Calculated properties

We ran PBEsol on Cu3Rh [Immm] and found that its electronic density of states near the Fermi level (within about 0.4 eV) is 0.874 states/eV per atom and its maximum phonon frequency at Γ (simulation cell) is 256.9 cm-1. When Pd3PtSn4 [Pm] is calculated with revTPSS, the electronic density of states near the Fermi level (within about 0.4 eV) is 0.276 states/eV per atom. We ran r²SCAN+SOC on MoRu3Al2 [P4/mmm] and found that its electronic density of states near the Fermi level (within about 0.4 eV) is 0.585 states/eV per atom. When Ta2NbV3Mn6 [Cmmm] is calculated with BLYP, the electronic density of states near the Fermi level (within about 0.4 eV) is 0.512 states/eV per atom. We ran HISS on Ba2Sr3Pd [C2/m] and found that its electronic density of states near the Fermi level (within about 0.4 eV) is 0.841 states/eV per atom. We ran PBEsol on Y4NbV3Si4 [I-42m] (in the unit cell of Sc4NbV3Si4) (remark: doubtful: two programs disagree under PBEsol) and found that its electronic density of states near the Fermi level (within about 0.4 eV) is 0.820 states/eV per atom. We ran r²SCAN on ScAl3AsS3 [Immm] and found that its electronic density of states near the Fermi level (within about 0.4 eV) is 0.487 states/eV per atom and its maximum phonon frequency at Γ (simulation cell) is 317.1 cm-1. We ran vdW-DF-cx on SrCa3Sb8 [Cm] and found that its electronic density of states near the Fermi level (within about 0.4 eV) is 0.314 states/eV per atom and its mixing enthalpy with respect to P21/m SrSb2 and P21/m CaSb2 is 6.699 meV atom⁻¹. We ran r²SCAN on Rh3Mg2In [P-3m1] and found that its electronic density of states near the Fermi level (within about 0.4 eV) is 0.446 states/eV per atom and its mixing enthalpy with respect to Pm-3m RhIn and Pm-3m RhMg is -78.28 meV atom⁻¹. We ran HSE03+SOC on HfTa2V3C6 [P4mm] and found that its electronic density of states near the Fermi level (within about 0.4 eV) is 0.434 states/eV per atom. When YZrB4 [P6/mmm] (2/2 superlattice) is calculated with r²SCAN+rVV10, the electronic density of states near the Fermi level (within about 0.4 eV) is 0.212 states/eV per atom. When Ir2RhTe3S6 [C2/m] is calculated with HISS, the electronic density of states near the Fermi level (within about 0.4 eV) is 0.220 states/eV per atom. When Sc6Bi2SbS3 [C2/m] (+0.8% [010] uniaxial strain) is calculated with r²SCAN, the electronic density of states near the Fermi level (within about 0.4 eV) is 0.475 states/eV per atom, the strain-induced change in total energy is 0.475 meV atom⁻¹ and the uniaxial tensile stress (negative in compression) is 0.851 GPa. We ran HSE06 on Y4Ir2AgAuC2 [I4/mmm] and found that its electronic density of states near the Fermi level (within about 0.4 eV) is 0.260 states/eV per atom, its shear modulus (VRH average) is 66.51 GPa, its polycrystalline Young's modulus (Hill) is 169.7 GPa, its maximum phonon frequency at Γ (simulation cell) is 986.1 cm-1, its ν_VRH is 0.276 and its longitudinal wave velocity of the polycrystalline aggregate is 4.826 km s⁻¹. When LiHfSe2 [P-3m1] is calculated with rev-vdW-DF2, the electronic density of states near the Fermi level (within about 0.4 eV) is 0.366 states/eV per atom and the maximum phonon frequency at Γ (simulation cell) is 329.8 cm-1. When Pd4InGa3Sn4 [P-43m] is calculated with HSE06, the electronic density of states near the Fermi level (within about 0.4 eV) is 0.319 states/eV per atom, the maximum phonon frequency at Γ (simulation cell) is 187.6 cm-1 and the mixing enthalpy with respect to F-43m PdInSn and F-43m PdGaSn is 6.821 meV atom⁻¹. We ran r²SCAN on TaNb7AlGaGe2 [P1] and found that its electronic density of states near the Fermi level (within about 0.4 eV) is 0.658 states/eV per atom, its maximum phonon frequency at Γ (simulation cell) is 398.4 cm-1 and its mixing enthalpy with respect to P422 Ta8AlGaGe2 and P422 Nb8AlGaGe2 is -0.060 meV atom⁻¹. When TaNbRh4Al6 [I4/mmm] is calculated with HSE06, the electronic density of states near the Fermi level (within about 0.4 eV) is 0.275 states/eV per atom. When Pd9Ag2Au [P-3m1] is calculated with r²SCAN, the electronic density of states near the Fermi level (within about 0.4 eV) is 0.998 states/eV per atom, the maximum phonon frequency at Γ (simulation cell) is 207.2 cm-1 and the mixing enthalpy with respect to Pm-3m Pd3Ag and Pm-3m Pd3Au is -2.877 meV atom⁻¹. When AgAu3Al4 [I4mm] is calculated with r²SCAN, the electronic density of states near the Fermi level (within about 0.4 eV) is 0.259 states/eV per atom and the maximum phonon frequency at Γ (simulation cell) is 326.6 cm-1. We ran PBEsol on Ba2FeGa [R3m] and found that its electronic density of states near the Fermi level (within about 0.4 eV) is 1.415 states/eV per atom and its largest local spin magnetic moment μ_spin is 2.104 Bohr magnetons. We ran vdW-DF-C09 on Cu7AgS4 [Cm] (remark: doubtful: it relaxed to a cell whose proportions differ from the given one's by over 8%) and found that its electronic density of states near the Fermi level (within about 0.4 eV) is 0.161 states/eV per atom. When W2RhCuAl8 [P312] is calculated with r²SCAN, the electronic density of states near the Fermi level (within about 0.4 eV) is 0.476 states/eV per atom. We ran HSE06+D3(BJ) on Zr2Pt2Se7Te [P3m1] (under uniaxial strain of +1.5% in the [1-100] direction, other dimensions fixed) and found that its electronic density of states near the Fermi level (within about 0.4 eV) is 0.164 states/eV per atom, its strain-induced change in total energy is 2.321 meV atom⁻¹ and its uniaxial tensile stress (negative in compression) is 2.231 GPa.